First-principles data

With PBEsol, we obtain for SbNbO4 in Cmc21 (+0.8% biaxial strain in the (001) plane) (remark: without LO-TO splitting) a maximum zone-center phonon frequency (no LO-TO splitting) of 866 cm⁻¹.